bare TiN(100) surface, surface Ti atom (bonded to H and 5 N; 0.1 Å below the adsorbate-free surface's top heavy atom; one of 2 alike) beside intact adsorbed SiH3(NiPr2), at a coverage of 0.86/nm² by PBEsol ΔSCF on r2SCAN+rVV10 geometries (remark: its lab check passed, but had no case like this) -> ΔEB(Ti 2p3/2) relative to the substrate line 0.02 eV